{"compound": "α-cristobalite SiO2(101) with 4.9 single silanols per nm²", "system": "reaction O-WCl4* + BH3 → O-WHCl3* + BH2Cl (ligand swap with a co-reactant; following O-H* + WCl5 → O-WCl4* + HCl; the grafted W is bonded to one O and one OH of the surface), 1.63 nm² cell", "method": "r²SCAN+rVV10", "product-state bond length of the newly formed W–H bond [Å]": 1.68}
{"compound": "a single Co adatom on Ru(0001) with Zn in a quarter of its top layer", "method": "RPBE", "remark": "the same calculation in r2SCAN+rVV10 missed its lab check on metal adatoms; the added element's arrangement is assumed", "Eb of the adatom relative to the free atom (negative = bound) [eV]": -3.643}
{"compound": "Ta2N", "space_group": "P-31m", "system": "Br trapped at a vacancy of Ta, Br next to 7 Ta and 4 N", "method": "r²SCAN+rVV10 on rescaled r²SCAN geometries", "remark": "not checked against measurements; the lowest interstitial has a host atom off its site, which may take a high barrier to reach; in the undisturbed crystal it would dissolve less, bind to vacancies more strongly and perhaps move faster; the small cell strains the interstitial, raising its energy", "ZPE-uncorrected E_bind(Br_i–vacancy) with attraction taken as positive [eV]": 5.96, "Br–vacancy binding energy (relative to interstitial Br, positive for attraction, with r2SCAN ZPE correction) [eV]": 5.97}
{"compound": "MoBr4 + SiCl3 → MoBr3 + SiBrCl3 TS (abstraction, gas phase)", "system": "on the quartet potential energy surface", "method": "ωB97X-D3(BJ)", "absolute frequency of the imaginary mode [1/cm]": 111, "length of the extra molybdenum-silicon bond connecting the two reaction partners [Å]": 2.89, "Mayer bond order for the additional inter-reactant Mo-Si bond": 0.34, "net Hirshfeld charge on the first reactant moiety [e]": -0.04, "net spin population on the first reactant fragment": 2.78}
{"compound": "extra Sr atom in amorphous sp²-bonded BN", "system": "average of the lowest-energy sites of the cells", "method": "DFT (r2SCAN)", "remark": "not checked against measurements; the glass is a bond-switching model; charge or spin leaves the guest in some cells; a charge between them is left out, as it didn't stay on the guest", "transition level ε(0/2+) measured from the VBM [eV]": 1.36}
{"compound": "dissociative electron capture by gaseous Cr(CO)4(N2) to form the Cr(CO)4⁻ anion and neutral N2", "method": "B2GP-PLYP-D3(BJ)//ωB97X-D3(BJ)", "remark": "not checked against measurements; spin-contaminated", "0 K thermochemical threshold energy [eV]": -0.68}
{"compound": "gaseous SF4Cl", "system": "name: chlorotetrafluorosulfur", "method": "binary-encounter-Bethe (BEB) theory on G0W0 levels//ωB97X-D3(BJ)", "remark": "not checked against measurements", "ionization rate constant Kiz for Maxwellian electrons at Te = 2 eV [m³/s]": 7.7e-17, "ionization rate constant Kiz for Maxwellian electrons at Te = 3 eV [m³/s]": 8.8e-16, "ionization rate constant Kiz for Maxwellian electrons at Te = 5 eV [m³/s]": 7.7e-15, "ionization rate constant Kiz for Maxwellian electrons at Te = 10 eV [m³/s]": 5.2e-14}
{"compound": "In2O3 with an amorphous structure", "system": "In atom (bonded to 6 O; 2.68 Å from the defect) at interstitial H (charge -1; as a hydroxyl; nearest metals In at 2.5 Å, In at 2.7 Å, In at 2.8 Å, In at 2.9 Å and In at 2.9 Å)", "method": "HSE06 on r²SCAN geometries", "remark": "such values missed their lab check, which had only other elements; a learned potential made the glass; it may ionize in a larger cell; metals trap two of the electrons, and in HSE06 such forms are almost never as stable as charge +1; includes a lasting rearrangement of the glass", "QCC C_Q for In-115 [MHz]": 365}
{"compound": "rearranged form of amorphous Al2O3 with OH, then modified (added HF: 1.8 per nm²)", "system": "recoil ejection of AlF2 from the surface, kick along the outward normal to the group AlF2 as a whole, which has 2 Al-O bonds to the surface and whose Al lies 1.68 Å below the highest atom, 1.11 nm² cell at 0 K, one trajectory after a recoil of 18.77 eV, the departing fragment being the kicked atoms with any ligands that hung on them, less any that have broken away", "method": "r²SCAN molecular dynamics", "remark": "may be off, as the trajectory didn't conserve energy well; a learned potential made the glass", "Δz of the departing fragment at 7.25 fs [Å]": 0.53, "Δz of the departing fragment at 14.61 fs [Å]": 1.05, "Δz of the departing fragment at 22.21 fs [Å]": 1.54, "Δz of the departing fragment at 30.25 fs [Å]": 2.01, "Δz of the departing fragment at 40.46 fs [Å]": 2.56, "Δz of the departing fragment at 50.96 fs [Å]": 3.05}
{"compound": "zincite (zinc oxide)", "system": "substitutional arsenic impurity at the oxygen site (As_O), overall spin moment 0 μB when the defect charge is +3, 1 μB when it is +2", "method": "hybrid DFT (HSE06)", "remark": "it has rearranged away from the named sites; the same atoms are lower as another defect; a lower electronic state was found; one charge is never the lowest (negative U); one vibration describes it poorly; from an extrapolated curve; such values missed their lab check", "mean number of phonons emitted (Huang–Rhys factor) on relaxing in charge state +2 from the charge +3 geometry": 80}
{"compound": "interstitial H in amorphous In-Si oxide (In:Si = 5:1)", "system": "155-atom sample no. 2, Fermi level at the conduction band minimum, against ½H2", "method": "HSE06 (relaxed in HSE06)", "remark": "a learned potential made the glass; not checked against measurements; includes a lasting rearrangement of the glass", "formation energy of the charge -1 defect at its most stable site as an OH group with two electrons trapped alongside [eV]": -0.43}
{"compound": "clean RuO2(110) surface with an adsorbed Mg_6 cluster", "method": "DFT-PBEsol", "remark": "the slab's magnetism may be an artefact; the same calculation in r2SCAN+rVV10 missed its lab check; reactions weren't searched for, so a lower one may exist", "ΔE (surface-bond-breaking vs lowest-energy intact configuration) [eV]": -3.36}
{"compound": "amorphous oxide of In and Ga in the atomic ratio 2:1", "system": "O atom (bonded to 2 In and 1 Ga; 3.68 Å from the defect) at an O vacancy holding two H (charge +2; as one H on metal and a hydroxyl; the missing O was bonded to 2 In and 2 Ga; nearest metals Ga at 1.8 Å, Ga at 1.9 Å, In at 2.7 Å, In at 3.2 Å and Ga at 3.5 Å)", "method": "DFT (r2SCAN)", "remark": "such values missed their lab check; a learned potential made the glass; includes a lasting rearrangement of the glass", "¹⁷O quadrupolar coupling constant C_Q [MHz]": 5.38, "EFG asymmetry parameter η": 0.17}
{"compound": "dissociation of adsorbed SiF3CH3 into adsorbed SiF2CH3 and adsorbed F on the Si-terminated (021) surface of ZrSi2 (c < a < b setting)", "method": "RPBE//rev-vdW-DF2", "remark": "not checked against measurements", "ΔE_rxn (species adsorbed separately) [eV]": -0.27}
{"compound": "zincblende zinc selenide", "system": "lithium–chlorine defect pair (Li_Zn–Cl_Se), charge 0, atom: Li with 1 Cl at 2.46 Å and 3 Se at 2.48 Å, part of the defect", "method": "PBEsol ΔSCF on r²SCAN geometries", "remark": "such values missed their lab check, which had only other elements", "Li 1s BE shift referenced to the lithium-on-zinc defect with charge -1 [eV]": 0.97}
{"compound": "amorphous In-Ga-Zn oxide (In:Ga:Zn = 5:1:3)", "system": "O atom (bonded to 2 In and 2 Zn; 2.70 Å from the defect) at interstitial H (charge -1; as H on metal; nearest metals In at 1.8 Å, In at 1.9 Å, Zn at 2.7 Å, Zn at 3.4 Å and In at 3.4 Å)", "method": "DFT (r2SCAN)", "remark": "such values missed their lab check; a learned potential made the glass; usually not the lowest form at this charge; includes a lasting rearrangement of the glass", "¹⁷O quadrupolar coupling constant C_Q [MHz]": 2.79, "EFG asymmetry parameter η": 0.78}
{"compound": "amorphous Ga-Zn oxide (Ga:Zn = 1:2)", "system": "O atom (neighbours Zn at 1.92 Å (which has 4 O), Zn at 1.93 Å (4 O), Zn at 1.95 Å (5 O), Zn at 2.07 Å (5 O)), defect-free, quenched sample 6, 1 eV broadening, energy scale calibrated to ZnO's measured peak", "method": "r²SCAN with a full core hole", "remark": "not checked against measurements; a learned potential made the glass", "σ_peak (O K-edge absorption, 1st of 3 peaks) [Mb]": 0.85, "oxygen K-edge photoabsorption cross section at peak 2 of 3 [Mb]": 1.02, "O K-edge NEXAFS cross section at the 3rd of 3 maxima [Mb]": 0.53}
{"compound": "antipolar orthorhombic (Pbca) HfO2 with Sr on 6.25% of the cation sites and W on 6.25% of the cation sites", "system": "stress-free, one quasi-random Hf28Sr2W2O64 cell", "method": "DFT (LDA)", "remark": "not checked against measurements", "relative energy with respect to the ferroelectric Pca2_1 phase [meV per formula unit]": -17.2}
{"compound": "C-doped monoclinic ZrO2 (P21/c) with C on 1.56% of anion sites and charge-compensating vacancies on 1.56% of O sites", "system": "fully relaxed Zr32CO62 supercell", "method": "DFT (LDA)", "remark": "not checked against measurements", "⟨ε∞⟩": 5.43}
{"compound": "amorphous In-Ga-Zn oxide (In:Ga:Zn = 3:2:1)", "system": "O atom (bonded to 2 In, 1 Ga and 1 Zn; 3.34 Å from the defect) at an O vacancy (charge +2; the missing O was bonded to 2 In and 1 Ga; nearest metals Ga at 2.1 Å, In at 2.4 Å, In at 2.4 Å, In at 3.5 Å and Ga at 3.7 Å)", "method": "LAK on r²SCAN geometries", "remark": "such values missed their lab check; a learned potential made the glass", "¹⁷O quadrupolar coupling constant C_Q [MHz]": 3.17}
{"compound": "RuTi", "space_group": "Pm-3m", "system": "dissolved La, rich limits set by the pure elements or spontaneous vacancies, ignoring other compounds", "method": "optB86b-vdW on r²SCAN geometries", "remark": "the same calculation in r2SCAN missed its lab check; may not be converged with the cell's size; this route is in doubt", "equilibrium Ea for Ru-vacancy-assisted diffusion from the ground-state site, Ru-rich [eV]": 9.16, "equilibrium Ea for Ru-vacancy-assisted diffusion from the ground-state site, Ti-rich [eV]": 4.57}
{"compound": "Al3Pt2", "space_group": "P-3m1", "method": "DFT (r2SCAN)", "remark": "not checked against measurements", "area-normalised bulk conductance in the ballistic limit ([1-210] direction, 300 K) [×10¹⁵ S/m²]": 0.484}
{"compound": "single aluminum adatom at an A-type step, with its square microfacet, on Mg(0001)", "method": "transition-state theory on RPBE with r²SCAN+rVV10's prefactor", "remark": "the same calculation in r2SCAN+rVV10 missed its lab check on barriers; the adatom is metastable, as it's lower once it enters or rearranges the surface; the prefactor is assumed, and may be tenfold off", "single-path rate of adatom descent at the step via atomic exchange at 25 °C [s⁻¹]": 7.4e+10}
{"compound": "antiferrodistortive strontium titanate", "system": "titanium vacancy (V_Ti), net magnetization 1 μB (q = -1), 0 μB (q = -2), metastable geometry for q = -1", "method": "hybrid DFT (HSE06)", "remark": "one charge is never the lowest (negative U); depends on the cell's size; may include a distortion of the host itself; from an extrapolated curve; such barriers missed their lab check, and real ones can be far lower", "Marcus barrier for electron capture in charge state -1 [eV]": 0.27, "classical hole capture barrier at charge -2 from the configuration coordinate diagram [eV]": 0.16, "Marcus barrier for hole capture in charge state -2 [eV]": 0.19}